Computed values

compound, symmetry, case, functional, remark, mean outward shift of the defect site's first shell of neighbours [Å], largest shift of a host atom [Å]
ZnCd₄SeTe₄, I4̄m2, "neutral antisite cadmium on the tellurium sublattice (next to 2 Cd and 2 Zn), cell size N_atoms = 30", HSE06 hybrid DFT, -, -0.002, 0.906
YTe₂, P4/nmm, "neutral antisite tellurium on the yttrium sublattice, cell size N_atoms = 24", r2SCAN meta-GGA, doubtful: the cell's symmetry or starting geometry may have kept it from a lower structure, 0.031, 0.106
NbTiHf₂N₄, I4̄m2, "neutral hafnium vacancy (site 1 of 2), cell size N_atoms = 32", r2SCAN meta-GGA, -, 0.050, 0.145
CrFe₂O₅, C2/c, "neutral iron vacancy, cell size N_atoms = 48", DFT (PBEsol), -, 0.133, 0.225
W₂B₃, Imm2, "neutral tungsten vacancy (8-fold site), cell size N_atoms = 25", r2SCAN meta-GGA, -, -0.069, 0.157
Sc3Ni4Ge2Si2, Immm, "neutral Si-on-Ge antisite, 33-atom cell", r2SCAN meta-GGA, -, -0.023, 0.068
Nb₅TaAs₂P₄, P1, "neutral arsenic vacancy (site 1 of 2), cell size N_atoms = 48", r2SCAN meta-GGA, -, -0.004, 0.059
Be12Nb, I4/mmm, "neutral Be vacancy (10-fold site), 52-atom cell", r2SCAN meta-GGA, -, -0.018, 0.077
Ba2Au3AgGa4, P-4m2, "neutral Ba vacancy, 30-atom cell", r2SCAN meta-GGA, -, -0.058, 0.161
ordered Sn₀.₃₇₅Ge₀.₆₂₅, Pmm2, "neutral germanium vacancy (site 1 of 3), cell size N_atoms = 32", r2SCAN meta-GGA, -, -0.367, 0.477
InSc₅YN₇, R3m, "neutral scandium vacancy (site 4 of 5), cell size N_atoms = 42", r2SCAN meta-GGA, -, 0.162, 0.165
SnNi₂Y₅, Fmmm, "neutral antisite tin on the nickel sublattice, cell size N_atoms = 32", r2SCAN meta-GGA, -, 0.131, 0.233
Al₉MoNb₂, C2/m, "neutral antisite molybdenum on the aluminum sublattice (site 3 of 5), cell size N_atoms = 36", r2SCAN meta-GGA, -, -0.024, 0.168
BiGaCo₂Nb₂, I4̄2d, "neutral bismuth vacancy, cell size N_atoms = 24", r2SCAN meta-GGA, -, -0.049, 0.102
CdPb₄Se₂Te₃, Cm, "neutral antisite cadmium on the lead sublattice (site 4 of 4), cell size N_atoms = 30", HSE06 hybrid DFT, -, -0.151, 0.168
Au3InGaSn, P21/m, "neutral Sn vacancy, 24-atom cell", r2SCAN meta-GGA, -, 0.055, 0.241
NaNiAsO4, P-1, "neutral As vacancy, 42-atom cell", HSE06 hybrid DFT, -, -0.198, 1.685
SnZn₆Ag₆, C2/m, "neutral zinc vacancy (site 2 of 3), cell size N_atoms = 26", r2SCAN meta-GGA, -, -0.066, 0.136
Ga₄In₃PAs₆, P1, "neutral gallium vacancy (site 4 of 4), cell size N_atoms = 28", r2SCAN meta-GGA, -, -0.180, 0.399
VPd2Zn, P4/mmm, "neutral Pd-on-Zn antisite, 32-atom cell", r2SCAN meta-GGA, -, 0.013, 0.081
V6CrGe, Pm-3, "neutral Ge-on-Cr antisite, 32-atom cell", r2SCAN meta-GGA, -, 0.038, 0.039
ZnCd₅S₆, R3, "neutral cadmium vacancy (site 3 of 3), cell size N_atoms = 24", r2SCAN meta-GGA, -, -0.017, 0.241
MoWSeTe₃, Pmm2, "neutral tungsten vacancy (next to 2 Se and 4 Te), cell size N_atoms = 24", r²SCAN+rVV10, -, -0.047, 0.133
Ti₅HfC₃, C2/m, "neutral carbon vacancy (site 1 of 4), cell size N_atoms = 36", r2SCAN meta-GGA, -, 0.001, 0.105
Ga₃In₄Ba, P4/mmm, "neutral antisite gallium on the indium sublattice, cell size N_atoms = 32", r2SCAN meta-GGA, -, -0.100, 0.117
Rb₂Cs₂OBr₂, I4/mmm, "neutral bromine vacancy, cell size N_atoms = 35", r2SCAN meta-GGA, -, 0.058, 0.117
ordered Sn₀.₅Ge₀.₅Te, Pm, "neutral tellurium vacancy (site 4 of 4), cell size N_atoms = 32", DFT (PBEsol), -, -0.613, 3.316
AgMg₂BaSi, I4mm, "neutral silver vacancy, cell size N_atoms = 25", r2SCAN meta-GGA, -, 0.135, 0.345
Zn₅CdO₆, C2/m, "neutral oxygen vacancy (next to 1 Cd and 5 Zn), cell size N_atoms = 24", HSE06 hybrid DFT, -, -0.035, 0.557
GaTi₂Ge₃, Amm2, "neutral titanium vacancy (site 1 of 2), cell size N_atoms = 54", r2SCAN meta-GGA, -, -0.068, 0.123
Zn₂Au₂La, I4/mmm, "neutral lanthanum vacancy, cell size N_atoms = 25", r2SCAN meta-GGA, -, 0.020, 0.066
Ni3AuO, Pm-3m, "neutral Ni-on-Au antisite, 35-atom cell", r2SCAN meta-GGA, -, -0.065, 0.087